Computed values

We ran ωB97X-D3(BJ) on the gas-phase ligand exchange GeCl4 + In(CH3)3 → GeCl3CH3 + In(CH3)2Cl and found that its r_Ge–C (new bond in product 1) is 1.92 Å, its first-product Mayer bond order for the newly created Ge–C bond is 1.09, its partial atomic charge (Hirshfeld) on Ge in product 1 is 0.43 e, its length of the newly formed In–Cl bond in the second product is 2.36 Å, its second-product Mayer bond order for the newly created In–Cl bond is 0.92 and its partial atomic charge of indium in the second product (Hirshfeld method) is 0.62 e.